Crystal  Space group  Case  Method  Remark  Result
cubic strontium fluoride  -  neutral Sr vacancy, 24-site supercell, μ_F at the F-rich limit  DFT (r2SCAN)  -  E_f 2.43 eV
MoSi2-type TaNi2  -  (110) surface, slab thickness = 6.7 Å  DFT (PBE)  -  avg. NN distance rNN 2.521 Å; geometric slab thickness excluding atomic radii 4.446 Å; separation of the closest pair of atoms 2.504 Å
Rh (rhodium)  -  (110)-oriented film, thickness ≈ 13 Å, Ni substituted for the outermost Rh  revPBE  -  density of states within about 0.2 eV of the Fermi energy 1.531 states/eV per atom; spin polarization near the Fermi level -16.94 %; largest atomic spin magnetic moment 0.597 μ_B
InAl4P3As2  Cm  (010) surface, slab thickness = 8.0 Å  hybrid DFT (HSE06)  -  IP 5.96 eV
HfN  Fm-3m  Sn substituting for Hf, 1 in 16  BLYP  -  density of states within about 0.4 eV of the Fermi energy 0.295 states/eV per atom
HfSn4S10  C2/m  -  DFT-LDA  doubtful: it includes the strain energy of another functional's geometry  E_form -0.73 eV per atom
TaNbO5  P21/m  (010) surface, slab thickness = 5.8 Å  DFT (PBE)  -  electron affinity (EA) 3.85 eV
SrTiO3 (strontium titanate)  Amm2  neutral Ti vacancy, 30-atom supercell  PBEsol+U  -  net magnetic moment of the simulation cell (spin only) 4 μ_B; largest atomic spin magnetic moment 0.414 μ_B
Bi3SbTe6  -  sheet  DFT (PBEsol)  -  IP 5.27 eV
In2NP  R3m  (11-20) surface, slab thickness = 7.6 Å  DFT (PBEsol)  -  avg. NN distance rNN 2.215 Å; geometric slab thickness excluding atomic radii 6.877 Å; separation of the closest pair of atoms 2.082 Å
Sc4InN5  I4/m  -  PET-OMat-S (machine-learned potential)  -  lowest ω_opt(Γ) (< 0 if imaginary) 165.3 cm^-1
SiSn  Imm2  (010) surface, H-passivated thin film, t = 11.1 Å  DFT (r2SCAN)  -  excess energy per unit surface area vs. the bulk and free H2 molecules 0.228 J m⁻²
Ta8B3C  P422  -  DFT (r2SCAN)  -  E_form -0.49 eV per atom
HfGe2SiO8  Pmmm  In on the Ge site (site 1 of 2), 1 in every 6 substituted  TPSS  doubtful: it includes the strain energy of another functional's geometry  substitutional energy 1.98 eV
Au3In  Pmmn  (100) surface, slab thickness = 4.7 Å  DFT (r2SCAN)  doubtful: it includes the strain energy of another functional's geometry  E_surf 0.63 J m⁻²
C15b Laves phase MgCu4Sn  -  neutral Mg vacancy, 24-atom supercell  DFT (PBEsol)  -  density of states within about 0.4 eV of the Fermi energy 0.332 states/eV per atom